Computed values

Crystal	Space group	System	Functional	Calculated smallest direct gap [eV]
rhombohedral KNbO3	R3m	-2% biaxial strain in the (0001) plane	LDA	2.967
cubic LiNbOsPb	No. 216	constrained to the LiNbOsSn lattice	SCAN	1.616